Calculations on C substituting for Ge (site 5 of 5) in Sn3Ge5Si4 (Cm) (1 in 15) with r2SCAN yield a unit-cell edge length a of 15.15 angstrom, a b-axis length of 4.036 angstrom, a length of lattice vector c of 9.702 angstrom, a mean dopant–neighbour distance over the 4 closest atoms of 2.097 angstrom and a relative change in volume per atom of -3.319 %.
With PET-MAD-S 1.6 (machine-learned potential), we obtain for the (100) surface of CdHgS2 (Pna21) (14.3 Å film) a γ_surf of 0.31 J/m^2.
Calculations on a (001) film of Ti3In (about 10 Å thick ({10-10} on the underlying hexagonal axes)) with HSE06 yield a calculated band gap E_g of 0.00 eV.
Calculations on the (010) surface of Ga2PAs (P21/m) (5.9 Å film) with MS-B86bl (remark: doubtful: it includes the strain energy of another functional's geometry) yield a γ_surf of 0.74 J/m^2.
With HSE06, we obtain for a neutral Sn vacancy in SrAu2ZnSn (I-4m2) (25-atom cell, from the pure elements) (remark: doubtful: it includes the strain energy of another functional's geometry) a defect formation enthalpy ΔH_f of 1.27 eV.
With HSE06, we obtain for NbTi7N8 (R-3m, no. 166) a DOS within ~0.4 eV of E_F of 0.331 states/eV per atom.
With SevenNet-l3i5 (machine-learned potential), we obtain for Pb4AgZn3Ba4 (Imm2, no. 44) a Hill-averaged shear modulus G_H of 12.14 GPa, an isotropic Young's modulus in the Voigt–Reuss–Hill (VRH) scheme of 32.18 GPa, a maximum phonon frequency at Γ (simulation cell) of 137.6 cm-1, a mixing enthalpy with respect to P63/mmc BaZnPb and P63/mmc BaAgPb of -2.767 meV atom⁻¹, a Voigt-Reuss-Hill Poisson ratio ν_VRH of 0.326 and a longitudinal sound velocity v_l (polycrystalline) of 2.630 km s⁻¹.
With HSEsol, we obtain for the AlRu4Ta2Ti (110) surface (P4/mmm, no. 123) (t_film = 8.7 Å) (remark: doubtful: it includes the strain energy of another functional's geometry) a γ_surf of 2.76 J/m^2.
Calculations on the Ga2PdY (010) surface (Cmcm, no. 63) (t_film = 10.0 Å) with HSE06 (remark: doubtful: it includes the strain energy of another functional's geometry) yield a γ_surf of 1.24 J/m^2.
With r2SCAN-L, we obtain for the K_{Y} defect in ThSi2-type yttrium disilicide (I4_1/amd, no. 141) (25% K-doped) a DOS within ~0.4 eV of E_F of 0.362 states/eV per atom.
Calculations on SnGa3Os8W4 (I4/mmm, no. 139) with PET-OMAD-S (machine-learned potential) yield an enthalpy of formation of 0.11 eV atom⁻¹.
Calculations on CdLi2SiTe2Se2 (C2, no. 5) with LDA yield a m_h* (harmonic average over directions) of 1.192 m₀, a Hill-averaged shear modulus G_H of 13.20 GPa, an isotropic Young's modulus in the Voigt–Reuss–Hill (VRH) scheme of 35.40 GPa, a maximum phonon frequency at Γ (simulation cell) of 428.4 cm-1, a mixing enthalpy with respect to I-42m Li2CdSiSe4 and I-42m Li2CdSiTe4 of 2.633 meV atom⁻¹ and a Voigt-Reuss-Hill Poisson ratio ν_VRH of 0.341.
With r2SCAN, we obtain for the Va_{Ta}^{0} defect in ordered TaW2.5Mo0.5 (Pbam, no. 55) (periodic cell with 32 atoms) an average outward breathing displacement of the defect's nearest neighbours of -0.046 angstrom and a maximum host-atom displacement of 0.050 angstrom.
Calculations on a free-standing 2D crystal of SnTiSSe3 (Cm, no. 8) (number of layers: 1) with optB88-vdW yield a work function φ of 5.98 eV.
With PBEsol, we obtain for the Va_{Ge}^{0} defect (next to 2 Ge and 2 Si) in ordered Si0.5Ge0.5 (R3, no. 146) (periodic cell with 32 atoms) a DOS within ~0.4 eV of E_F of 0.210 states/eV per atom.
With r2SCAN, we obtain for the zinc telluride (010) surface (Pmmn, no. 59) (t_film = 13.2 Å) a conduction band minimum below the vacuum level of 3.31 eV. In experiments on ZnTe (F-43m), the electron affinity is 3.5 eV (300 K).
With PET-OMAD-S (machine-learned potential), we obtain for Bi substituting for Ge (site 1 of 3) in ZrTiNi2Ge4 (P4mm) (1 in 16) a substitution energy E_sub of 1.50 eV.
Calculations on the Va_{N}^{0} defect (next to 2 Al) in Al2InN3 (Imm2, no. 44) (periodic cell with 54 atoms) with LDA (remark: doubtful: the moment doesn't fit the electron count, so bands are partly filled on this k-mesh) yield a total magnetic moment per cell of 0.779 μB and a maximum local spin moment of 0.039 μB.
Calculations on the Rb_{Ba} defect in RuLaBa2O6 (P-1, no. 2) (substitution level 1/6) with r2SCAN (remark: not the ground state) yield a calculated widest DOS gap near the Fermi level E_F of 0.757 eV and a calculated HOMO-LUMO gap of 0.000 eV.
Calculations on Al2Ga3InN6 (P3m1, no. 156) with LDA yield a calculated widest DOS gap near the Fermi level E_F of 1.029 eV and a calculated HOMO-LUMO gap of 1.029 eV.
Calculations on Bi substituting for Se (site 3 of 3) in MoSSe (P3m1) (1 in 12) with MS0 (remark: doubtful: the moment doesn't fit the electron count, so bands are partly filled on this k-mesh) yield a total magnetic moment per cell of 0.875 μB and a maximum local spin moment of 0.134 μB.
With rev-vdW-DF2, we obtain for CoC4N6 (P42/mnm) a calculated band gap E_g of 0.81 eV.
Calculations on a free-standing 2D crystal of Na2H6PtO6 (P-3, no. 147) (number of layers: 1) with TASK yield a conduction band minimum below the vacuum level of 0.98 eV.
With OFR2, we obtain for a free-standing 2D crystal of Au2SnF8 (P-1, no. 2) (number of layers: 1) (remark: doubtful: it includes the strain energy of another functional's geometry) an enthalpy of formation of -1.50 eV atom⁻¹.
With PET-MAD-S 1.6 (machine-learned potential), we obtain for In3GaAs2Sb2 (Fmm2) an enthalpy of formation of -0.28 eV atom⁻¹.
With HSE06, we obtain for a neutral Sn-on-In antisite in SrAgIn2Sn (I4mm) (25-atom cell) a DOS within ~0.4 eV of E_F of 0.218 states/eV per atom.
Calculations on the Si_{Ga} defect (site 1 of 2) in Al2Ga5InN8 (P-42m, no. 111) (substitution level 1/10) with HSE06 yield a calculated widest DOS gap near the Fermi level E_F of 2.998 eV and a calculated HOMO-LUMO gap of 0.000 eV.
Calculations on NiRh4Si2 (R-3m, no. 166) with PBEsol yield a volume of 13.1 Å^3/atom.
With r2SCAN, we obtain for the HgAsP (11-20) surface (P3m1, no. 156) (t_film = 5.2 Å) a VBM depth below vacuum of 4.78 eV.
With PBE0, we obtain for Al3GaTeSe3 (Cm) a calculated band gap E_g of 2.29 eV.
With r2SCAN, we obtain for the Sb_{P}^{0} defect in AlInPSb (P3m1, no. 156) (periodic cell with 36 atoms) a DOS within ~0.4 eV of E_F of 0.056 states/eV per atom.
With r2SCAN, we obtain for the Si_{Ge} defect in L12 Ni3Ge (Pm-3m, no. 221) (substitution level 1/8) a unit-cell edge length a of 3.524 angstrom, a mean dopant–neighbour distance over the 12 closest atoms of 2.464 angstrom and a relative change in volume per atom of -0.706 %.